DFT results

* amorphous InZnO_x (In/Zn = 1/5), O atom (bonded to 1 In and 3 Zn; 3.23 Å from the defect) at an O vacancy (charge 0; the missing O was bonded to 1 In and 3 Zn; nearest metals Zn at 1.7 Å, Zn at 1.8 Å, Zn at 2.1 Å, In at 2.2 Å and Zn at 2.9 Å): r²SCAN (remark: not checked against measurements; a learned potential made the glass; it may ionize in a larger cell; with the core hole its sign may differ) initial-state O 1s binding-energy shift (relative to its element's mean in the defect-free film) 0.68 eV, initial-state O 1s binding-energy shift (relative to the same atom without the defect) 0.12 eV
* amorphous Si3N4 with 4.3 NH2 and 4.3 NH per nm², reaction [C2H3O2]* + Mo(C6H6)2 → [C2H3O2]Mo(C6H6)* + C6H6 at a full inhibitor layer of acetic acid (bound by AcOH + NH2* → C2H3O2* + NH3; 4.3 per nm²), 1.16 nm² cell: r2SCAN+rVV10 (remark: not checked against measurements; a structure isn't fully relaxed; its edge-sharing tetrahedra may be unusually reactive; one patch of a glass that a learned potential made; the slab has a lower form) reaction energy (from the separated reactants to the adsorbed products) -0.14 eV, reaction energy (from the separated reactants to the separated products) 1.40 eV
* otherwise clean Si(001)-(2×1) surface, reaction SiHCl2* → SiHCl* + Cl* (decomposition of an adsorbed fragment; the group's Cl moves to a surface Si atom that is three or more bonds from its site, and its Si atom bonds to a surface Si atom that is two bonds from its site) at the two atoms of one dimer (Si-SiHCl2 and Si-H), 2.36 nm² cell: HSE06-D3(BJ)//r2SCAN+rVV10 (remark: not checked against measurements) reaction energy (to the product, at the best site found) -0.86 eV
* bare amorphous InGaZnO4, reaction Hf(NMe2)3* → Hf(NMe2)2* + NMe2* (further dissociation; following Hf(NMe2)4 → Hf(NMe2)3* + NMe2*; the grafted Hf is bonded to two O of the surface), 1.16 nm² cell: RPBE//r2SCAN+rVV10 (remark: not checked against measurements; one patch of a glass that a learned potential made; other bonds change too; the initial surface has a lower form) reaction energy 0.91 eV